Computed values

At the r2SCAN (our DFT code, on a learned potential's structure) level, a Σ5(210) CSL boundary in Rh decorated with O at interstice no. 1 shows a specific resistance of 0.8032 fΩ m².

At the PET-MAD (a learned potential, unrelaxed) level, interstitial Se in the amorphous film of an a-Ti$_{0.33}$Si$_{0.67}$/Si contact (site 2, 2 Ti and 6 Si neighbors, sample 3) shows a segregation energy ΔE$_{seg}$ vs. bulk of 0.0218 eV.

According to ωB97M-V (PySCF, def2-TZVPD, basis: def2-QZVPPD), the insertion of CF(OH) into H3C-SiH3 has an energy of the insertion transition state relative to the free reactants of 107.16 kJ mol⁻¹, an energy change of the reaction of -163.54 kJ mol⁻¹ and a ΔE$_{ST}$ of the inserting species of 250.19 kJ mol⁻¹.

According to PET-MAD (a learned potential, unrelaxed), interstitial Sn in the amorphous film of an a-Ti$_{0.33}$Si$_{0.67}$/Si contact (site 1, 2 Ti and 8 Si neighbors, sample 1) has a segregation energy ΔE$_{seg}$ vs. bulk of 3.60 eV.

At the kinetic Monte Carlo on PET-MAD (a learned potential) level, O$_{ads}$ on W(110) (O$_{2}$ dose 1 L, dosing temperature 350 K) shows an O coverage of 0.32 ML.

At the MP2 (Psi4) level, the reaction of HF with H3Si-OCF3 shows an activation barrier of 1.095 eV and a ΔE of -0.309 eV.

According to the mean of r2SCAN and BEEF-vdW, chemisorbed oxygen on Co(0001) with +4% lattice strain has an energy of adsorption of oxygen at 1/4 ML surface coverage of -2.77 eV, a differential E$_{ad}$ of O (θ from 1/4 to 1/2 ML) of -2.00 eV, a change in work function at a coverage of 1/4 monolayer of 0.60 eV, a surface-normal vibrational wavenumber of O at 1/4 ML of 463 cm-1 and an energy to exchange the top two layers with adsorbed oxygen of 0.00 eV atom⁻¹.

At the PET-MAD (a learned potential) level, a Σ17(223) grain boundary in Cu with Si in hole 1 and Si in hole 2 and H for its roomy atom shows an average segregation energy per defect of 0.164 eV, an interfacial energy of the grain boundary of 1.01 J m⁻² and a grain boundary excess volume of 1.23 Å.

According to LDA (SIESTA, on a learned potential's structure, single-ζ), a Σ19(116) grain boundary in Mo with S in hole 1 and O in hole 2 and O for its tight atom has a specific resistance of 1.282 fΩ m².

At the PET-MAD (a learned potential) level, Ga hop along O–Sc–O (Sc for Si⁴⁺, Si(110)/SiO$_{2}$ interface, model C, around site 27, θ(Si–O–Si) = 142°, 133°) shows a reaction energy ΔE for the diffusion step of -3.00 eV and an E$_{mig}$ of 0.444 eV.

According to a tunnelling model on HSE06 (VASP, unrelaxed), the Ga-doped a-Ni$_{0.50}$Si$_{0.50}$/Si contact (sample 3, dopant on Si site 1 in plane 3, with 4 Si neighbors) has a base-10 logarithm of the contact resistivity in Ω·cm² of -9.40.

According to the mean of r2SCAN and BEEF-vdW, O$_{ads}$ on Ru(0001) (O$_{2}$ dose 4 L, dosing temperature 400 K) has a ΔE$_{ads}$ for the last O atoms to adsorb of -2.26 eV and a mean adsorption energy of oxygen of -2.75 eV.

At the PET-MAD (a learned potential) level, chemisorbed oxygen on Zr(0001) with +5% lattice strain shows an energy of adsorption of oxygen at 1/4 ML surface coverage of -7.32 eV, a differential E$_{ad}$ of O (θ from 1/4 to 1/2 ML) of -6.94 eV, a differential E$_{ad}$ of O (θ from 1/2 to 1 ML) of -6.61 eV and a surface-normal vibrational wavenumber of O at 1/4 ML of 445 cm-1.

According to r2SCAN, the Sn-doped a-Ni$_{0.50}$Si$_{0.50}$/Si contact (sample 4, dopant on Si site 3 in plane 4, with 4 Si neighbors) has a volume expansion caused by the dopant of 7.19 Å3, a residual ΔE after dopant removal of 0.00092 eV and an unsigned residual change in volume following dopant removal of 0.16 Å3.

According to LDA (SIESTA, on a learned potential's structure, single-ζ), the Mo Σ17(530) GB with two S atoms substituted for Mo (one at the loose site, one at the tight site) has a specific resistance of 1.033 fΩ m².

According to r2SCAN, a Σ13(134) grain boundary in Cu with O in hole 1 has an average segregation energy per defect of -0.956 eV, a grain boundary excess volume of 0.486 Å and a specific resistance of 0.5466 fΩ m².

According to r2SCAN (VASP, relaxed, spin orbit: False), the In-doped a-Ni$_{0.50}$Si$_{0.50}$/Si contact (sample 3, dopant on Si site 4 in plane 4, with 4 Si neighbors) has a segregation energy ΔE$_{seg}$ vs. bulk of -0.127 eV, an n-SBH change of 0.335 eV and a volume expansion caused by the dopant of 4.88 Å3.

According to r2SCAN (our DFT code, four layers), O/Pt(1 ML)/Au(111) (ε = +2%) has an energy of adsorption of oxygen at 1/4 ML surface coverage of -1.94 eV and a change in work function at a coverage of 1/4 monolayer of -0.06 eV.

At the HSE06 level, the Zn hop across Si-O-Si unit no. 33 (140°), along Si(IV)-O-Si(IV), in SiO$_{2}$ glass (model B, strain +6.0%) shows a reaction energy ΔE for the diffusion step of 0.107 eV and an E$_{mig}$ of 2.91 eV.

According to r2SCAN (our DFT code, on a learned potential's structure, coarse mesh), a (11-22) grain boundary in Ru with O in hole 1 has an average segregation energy per defect of -0.235 eV and an interfacial energy of the grain boundary of 0.63 J m⁻².

According to PET-MAD (a learned potential), O$_{2}$ on (0001)-oriented beryllium strained by +2%, with an oxygen adlayer of 3/4 monolayer has an O$_{2}$ dissociation energy barrier ΔE‡ of 0.00 eV and an O$_{2}$ dissociative adsorption energy E$_{ads}$ of -12.0 eV.

According to r2SCAN (VASP, on a learned potential's structure, spin orbit: False), Bi diffusion via the Ge–O–Si⁴⁺ path at a -3.8%-strained Si(111)/SiO$_{2}$ interface (model A, Ge on a Si³⁺ site, across site 33, ∠Si–O–Si = 149°) has a formation energy with the atom's chemical potential taken in crystalline Si of 1.52 eV and a reaction energy ΔE for the diffusion step of 5.84 eV.

At the r2SCAN (our DFT code, on a learned potential's structure, mesh ang: 32) level, the C-doped Cu Σ13(134) GB (C_i at site 1 + C_Cu at the tight site) shows an average segregation energy per defect of -1.32 eV and an interfacial energy of the grain boundary of -0.353 J m⁻².

According to PET-MAD (a learned potential), a (11$\bar{2}$2) GB in Ru with S and C interstitials at sites 2 and 3 respectively has an average segregation energy per defect of -0.519 eV, an interfacial energy of the grain boundary of -0.167 J m⁻² and a grain boundary excess volume of 0.751 Å.

At the r2SCAN (CP2K, on a learned potential's structure) level, the Σ3(112) GB of Mo with S_i at site 1 and C_i at site 2 (2× cell) shows a specific resistance of 1.260 fΩ m².

According to r2SCAN (VASP, relaxed), the boron interstitial at site 3, 1-fold coordinated by Si, in an amorphous Ti$_{0.33}$Si$_{0.67}$ contact layer on silicon (sample 4) has a segregation energy ΔE$_{seg}$ vs. bulk of -0.486 eV, an n-SBH change of -0.04 eV and a volume expansion caused by the dopant of 7.26 Å3.

According to PET-MAD (a learned potential), O/Re(1 ML)/Ir(111) (ε = +2%) has an energy of adsorption of oxygen at 1/4 ML surface coverage of -4.52 eV, a differential E$_{ad}$ of O (θ from 1/4 to 1/2 ML) of -4.42 eV, a differential E$_{ad}$ of O (θ from 1/2 to 1 ML) of -3.88 eV and a surface-normal vibrational wavenumber of O at 1/4 ML of 520 cm-1.

At the BEEF-vdW (VASP, free layers: 2, layers: 6) level, oxygen on Rh(111) shows an energy of adsorption of oxygen at 1/4 ML surface coverage of -1.81 eV, a differential E$_{ad}$ of O (θ from 1/4 to 1/2 ML) of -1.40 eV, a change in work function at a coverage of 1/4 monolayer of 0.58 eV and a surface-normal vibrational wavenumber of O at 1/4 ML of 452 cm-1.

According to PET-MAD (a learned potential), atomic oxygen on the Re–Re–Nb(110) surface strained by -4.8% has an energy of adsorption of oxygen at 1/4 ML surface coverage of -4.60 eV, a differential E$_{ad}$ of O (θ from 1/4 to 1/2 ML) of -4.46 eV, a differential E$_{ad}$ of O (θ from 1/2 to 1 ML) of -3.79 eV and a surface-normal vibrational wavenumber of O at 1/4 ML of 523 cm-1.

According to PET-MAD (a learned potential), a (10-13) grain boundary in Ru with C in hole 1 and C in hole 3 has an average segregation energy per defect of -0.614 eV, an interfacial energy of the grain boundary of -0.26 J m⁻² and a grain boundary excess volume of 0.498 Å.

At the r2SCAN (VASP) level, chemisorbed oxygen on Pt(111) with +3% lattice strain shows an energy of adsorption of oxygen at 1/4 ML surface coverage of -1.65 eV, a differential E$_{ad}$ of O (θ from 1/4 to 1/2 ML) of -1.12 eV, a change in work function at a coverage of 1/4 monolayer of 0.18 eV and a surface-normal vibrational wavenumber of O at 1/4 ML of 431 cm-1.

At the r2SCAN (CP2K, on a learned potential's structure) level, the silicon atom jump along the Si³⁺–O–Si⁴⁺ linkage at a -0.1% strained SiO$_{2}$/Si(110) interface (model A, crossing no. 1, Si–O–Si bond angle of 125°) shows a formation energy with the atom's chemical potential taken in crystalline Si of 3.09 eV, a reaction energy ΔE for the diffusion step of 0.308 eV and an E$_{mig}$ of 0.358 eV.